Q: What does WC give for As2 Ga3 In1 N2 [Pm] (+0.75% biaxial strain parallel to (001))?
A: The near-Fermi-level density of states (DOS, window half-width ≈ 0.2 eV) is 0.108 states/eV per atom, the ΔE vs. the undeformed cell is 1.091 meV/atom and the average in-plane stress (tensile positive) is 1.279 GPa.

Task: estimate the PBEsol result for Ag1 Al1 [C2/m] (+1% biaxial strain parallel to (100)).
Answer: near-Fermi-level density of states (DOS, window half-width ≈ 0.2 eV) 0.371 states/eV per atom and mean Fermi velocity ⟨vF⟩ 9.393 10⁵ m/s

Q: What does PBE give for B1 C1 Nb1 V1 [R3m] (remark: doubtful: the average over energy may be far from the value at the Fermi level itself, and can even change the other way)?
A: The near-Fermi-level density of states (DOS, window half-width ≈ 0.2 eV) is 0.490 states/eV per atom.

Q: What does PBE give for Ta2W3CN4 [I4/mmm]?
A: The near-Fermi-level density of states (DOS, window half-width ≈ 0.2 eV) is 0.254 states/eV per atom.

Task: estimate the optB88-vdW result for Hf2 Ni1 Si4 Zr1 [Pm] (uniaxial strain ε = +1% along [010]).
Answer: near-Fermi-level density of states (DOS, window half-width ≈ 0.2 eV) 0.514 states/eV per atom

Q: What does revPBE give for Au1 In1 Sn3 [Cc] (+1% equibiaxial strain in (100), other strain components zero)?
A: The near-Fermi-level density of states (DOS, window half-width ≈ 0.2 eV) is 0.439 states/eV per atom and the average in-plane stress (tensile positive) is 0.964 GPa.

Task: estimate the r2SCAN result for Rh6 Ta1 W1 [P4/mmm] (using the TaWCo₆ cell parameters).
Answer: near-Fermi-level density of states (DOS, window half-width ≈ 0.2 eV) 0.398 states/eV per atom

Task: estimate the PBE+D3(BJ) result for SnSeTe [P63mc] (at 1 GPa).
Answer: near-Fermi-level density of states (DOS, window half-width ≈ 0.2 eV) 0.567 states/eV per atom